Compound	System	Method	Isotropic on-site force constant of Na [eV/Å²]
B1 magnesium monoxide	Na at the Mg position, charge -1	GGA-PBEsol	9.3